We ran r²SCAN on the (10-11) surface of MgAs2O6 (P-31m) and found that its surface energy σ is 1.05 J/m². We ran r²SCAN on the (101) surface of Sr4OF6 (P42/nmc) and found that its surface energy σ is 0.61 J/m².